Computed values

formula, case, theory, remark, quadrupole coupling C_Q of ¹⁷O [MHz]
amorphous InGaZnO₄ quenched at 3 K/ps, "O atom (bonded to 2 In, 1 Ga and 1 Zn at 1.88 to 2.51 Å), defect-free, quenched sample 5", HSE06 on r2SCAN geometries, such values missed their lab check; a learned potential made the glass, -2.29